clean (111)-oriented platinum surface, one impact of a neutral 6.8 eV Xe atom, configuration of maximum force on the projectile, approach at 45° from perpendicular, extrapolated incoming path passing two first-layer Pt atoms at 1.09 and 1.00 Å, target temperature 0 K | r2SCAN molecular dynamics (remark: one trajectory, not a mean) | F$_{net}$ on the projectile 12.8 eV/Å | distance between the projectile and the nearest Pt atom 2.14 Å | vertical distance of the projectile below the host's top atom (negative above it) -1.94 Å | kinetic energy E$_{kin}$ of the bombarding particle 2.99 eV
Si(100)-(2×1), with one F on each dimer atom, one impact of a neutral 25 eV Ar atom, incident along the normal, aimed at a point 0.1 Å from the highest Si atom, on a line that passes 0.59 Å from F 1.5 Å above the top and 0.10 Å from Si at the top, slab at 0 K, at the moment of the greatest force on the projectile | r2SCAN molecular dynamics (remark: one trajectory, not a mean) | F$_{net}$ on the projectile 26.4 eV/Å | distance between the projectile and the nearest F atom 1.59 Å | vertical distance of the projectile below the host's top atom (negative above it) -2.63 Å | kinetic energy E$_{kin}$ of the bombarding particle 11.20 eV
clean (100)-oriented tungsten surface, one impact of a neutral 8 eV He atom, incident along the normal, on a line that passes 0.70 Å from W at the top and 1.64 Å from W 1.5 Å below the top, slab at 0 K, at the moment of the greatest force on the projectile | r2SCAN molecular dynamics (remark: one trajectory, not a mean) | F$_{net}$ on the projectile 27.2 eV/Å | distance between the projectile and the nearest W atom 1.29 Å | vertical distance of the projectile below the host's top atom (negative above it) -1.04 Å | kinetic energy E$_{kin}$ of the bombarding particle 2.07 eV
bare monoclinic HfO2(-111), one impact of a neutral 25 eV Ar atom, incident along the normal, on a line that passes 0.83 Å from O 1.0 Å below the top and 1.46 Å from Hf 1.5 Å below the top, slab at 0 K, at the moment of the greatest force on the projectile | r2SCAN molecular dynamics (remark: one trajectory, not a mean) | F$_{net}$ on the projectile 30.7 eV/Å | distance between the projectile and the nearest Hf atom 1.80 Å | vertical distance of the projectile below the host's top atom (negative above it) 0.37 Å | kinetic energy E$_{kin}$ of the bombarding particle 2.44 eV
graphite(0001), one impact of a neutral 56 eV Ar atom, incident along the normal, aimed at a point 0.1 Å from the highest C atom, on a line that passes 0.10 Å from C at the top and 1.36 Å from C at the top, slab at 0 K, at the moment of the greatest force on the projectile | r2SCAN molecular dynamics (remark: one trajectory, not a mean) | F$_{net}$ on the projectile 61.1 eV/Å | distance between the projectile and the nearest C atom 1.23 Å | vertical distance of the projectile below the host's top atom (negative above it) -0.97 Å
monolayer MoS$_2$, one impact of a neutral 5 eV H atom, incident along the normal, aimed at a point 0.1 Å from the highest Mo atom, on a line that passes 1.77 Å from S at the top and 1.80 Å from S at the top, slab at 0 K, at the moment of the greatest force on the projectile | r2SCAN molecular dynamics (remark: one trajectory, not a mean) | F$_{net}$ on the projectile 24.6 eV/Å | distance between the projectile and the nearest Mo atom 1.12 Å | vertical distance of the projectile below the host's top atom (negative above it) 0.45 Å | kinetic energy E$_{kin}$ of the bombarding particle 0.05 eV
clean (111)-oriented copper surface, one impact of a neutral 15 eV Ar atom, at normal incidence, aiming point 0.1 Å from the highest Cu atom, line of incidence 0.10 Å from surface Cu and 1.36 Å from Cu at a depth of 2.1 Å, substrate at 0 K, when the force on the projectile peaks | r2SCAN molecular dynamics (remark: one trajectory, not a mean) | F$_{net}$ on the projectile 40.7 eV/Å | distance between the projectile and the nearest Cu atom 1.50 Å | vertical distance of the projectile below the host's top atom (negative above it) -1.37 Å | kinetic energy E$_{kin}$ of the bombarding particle 1.26 eV